According to MACE-MPA-0 (machine-learned potential), Ni3S in C2/m has a formation energy from the elements of -0.1 eV/atom.

At the optB88-vdW level, Fe4Co5 in I4/mmm, no. 139 shows a total magnetic moment per atom of 2.1 μB/atom.

According to HSE, TaPt6Sn in P4/mmm, no. 123 (on the lattice of TaPt6Ga) has a C33 of 418.5 GPa, a C44 of 114.0 GPa, a Poisson's ratio (Hill) of 0.343, a polycrystalline longitudinal elastic wave velocity vl of 4.739 km s⁻¹, a polycrystalline transverse sound velocity of 2.315 km s⁻¹ and an elastic Debye temperature θD of 312.3 K.

According to LDA, C8H9FN2O3 in P-1, no. 2 has a calculated E_gap of 3.1 eV.

At the GGA-PBEsol level, Ti2Co3NiSi4 in C222, no. 21 shows a calculated E_gap of 0.0 eV.

At the r²SCAN level, PbSn2ZnS4 in P4mm shows a ρ_calc of 5.588 g/cm3, an average nearest-neighbor distance of 2.607 Å, an a-axis length of 4.068 Å, a lattice parameter c of 11.46 Å and a ⟨dNN⟩ (S site, 6-fold coordination) of 2.877 Å.

According to GGA-PBEsol, Hf6Bi2As in P-62m (on the lattice of Hf6Sb2As) has a C33 of 186.1 GPa, a C44 of 72.20 GPa, a Poisson's ratio (Hill) of 0.337, a polycrystalline longitudinal elastic wave velocity vl of 3.890 km s⁻¹, a polycrystalline transverse sound velocity of 1.929 km s⁻¹ and an elastic Debye temperature θD of 236.0 K.

According to GGA-PBEsol, FeGaO3 in P63/mmc (spins up-up-down-down) has an average nearest-neighbor distance of 1.950 Å.